DFT results

1. Sn2Si4C5Ge in Pm, +1% uniaxial strain along [100]: DFT (PBE) density of states N(E) averaged over approximately EF ± 0.4 eV 0.090 states/eV per atom, E(ε) − E(0) 1.095 meV atom⁻¹, uniaxial tensile stress (negative in compression) 2.574 GPa